First-principles data

Crystal & Theory & Remark & Migration barrier of the Ga_Ru–V_Ru complex [eV] \\
\hline
Ga diffusion in bulk hcp Ru & PBEsol & the same calculation in r2SCAN missed its lab check & 2.24 \\